DFT results

Zn<sub>2</sub>W<sub>3</sub>O<sub>8</sub> (space group No. 160) | r2SCANh | formation energy: -1.86 eV per atom
Zr<sub>3</sub>TaMo<sub>2</sub>B<sub>2</sub>CN<sub>3</sub> (space group No. 38) | r2SCAN | shear modulus: 189 GPa | Young's modulus: 465 GPa
Si<sub>2</sub>O<sub>3</sub>S (space group No. 63) | r2SCAN+rVV10 | density: 2.28 g/cm³ | cohesive energy: 5.94 eV/atom
Mg2BeO3 (space group Pm) | r2SCAN | formation energy: -2.94 eV per atom
Cs<sub>3</sub>Ag<sub>3</sub>Bi<sub>2</sub> (space group No. 217) | HSE06 | calculated least direct gap: 0.82 eV | calculated band gap with spin-orbit coupling: 0.25 eV
Sc3Se4 (space group I4132) | r2SCAN+rVV10 | volume: 22.7 Å³ per atom
GeWO5 (space group P21/c) | r2SCAN+rVV10 | volume: 10.3 Å³ per atom
Si<sub>4</sub>SO<sub>10</sub> (space group No. 5) | r2SCAN+rVV10 | shear modulus: 23 GPa | Young's modulus: 59 GPa
CoMnO<sub>2</sub>(BO<sub>3</sub>) (space group No. 14) | r2SCAN+U | volume: 8.4 Å³ per atom
SrAuAs (space group No. 194) | r2SCAN | formation energy: -1.06 eV per atom
LaTiSbS6 (space group P21/m) | r2SCAN+rVV10 | magnetic moment: 0.00 μB per atom
MgPdTe (space group No. 215) | r2SCAN+rVV10 | bulk modulus: 79 GPa
MnO3 (space group Ama2) | r2SCAN | largest atomic moment: 0.65 μB | magnetisation: 0.00 T | lead of parallel spins over the best other order: -33 meV per magnetic atom
HfWRu (space group No. 65) | r2SCAN | density: 15.53 g/cm³ | energy above competing phases: 21 meV/atom | cohesive energy: 7.43 eV/atom | states at Fermi level: 0.26 per eV per atom
NiAl<sub>2</sub>GeO<sub>6</sub> (space group No. 146) | HSE06 | volume: 8.9 Å³ per atom
Zn<sub>2</sub>InN (space group No. 1) | r2SCAN | calculated band gap: 0.00 eV
GaSi<sub>3</sub> (space group No. 164) | r2SCAN | magnetic moment: 0.00 μB per atom
LaRhB (space group No. 14) | r2SCAN | volume: 19.0 Å³ per atom
IrZn<sub>2</sub>Sb (space group No. 164) | r2SCAN+rVV10 | formation energy: -0.10 eV per atom
Ti<sub>2</sub>Mn<sub>2</sub>FeAl (space group No. 63), (100)-oriented surface | r2SCAN | work function: 3.89 eV
Rh<sub>4</sub>O<sub>3</sub> (space group No. 166) | r2SCAN | volume: 12.0 Å³ per atom
Mg<sub>2</sub>Al<sub>2</sub>C<sub>2</sub>S (space group No. 166) | HSE06 | calculated least direct gap: 3.61 eV
SmCr<sub>2</sub>Si<sub>2</sub> (space group No. 139) | r2SCAN | volume: 17.5 Å³ per atom
BaLa3As3S (space group P4/nmm) | r2SCAN | magnetic moment: 0.00 μB per atom
MgSc<sub>2</sub>WTe<sub>6</sub> (space group No. 1) | r2SCAN+rVV10 | volume: 29.3 Å³ per atom
FeO (space group No. 139) | r2SCAN+U | density: 5.75 g/cm³; vs observed: FeO (rock-salt, Fm-3m): density 5.87 g/cm³ (298 K, wuestite Fe_xO, nominally FeO, X-ray density)
LiCN (space group Cmcm), (001) surface | r2SCAN | work function: 2.79 eV
CsBi2VO6 (space group P-1) | r2SCAN+rVV10 | bulk modulus: 33 GPa
Ni<sub>3</sub>BiN (space group No. 63) | r2SCAN+rVV10 | volume: 13.2 Å³ per atom
Pd<sub>2</sub>AuGaO<sub>5</sub> (space group No. 10) | r2SCAN | density: 8.69 g/cm³ | energy above competing phases: 83 meV/atom | cohesive energy: 4.00 eV/atom | states at Fermi level: 0.18 per eV per atom
BaSr3Ag4Bi4 (space group C2/m) | r2SCAN+rVV10 | volume: 30.4 Å³ per atom
SrMo<sub>2</sub>O<sub>5</sub> (space group No. 166) | r2SCAN | volume: 12.0 Å³ per atom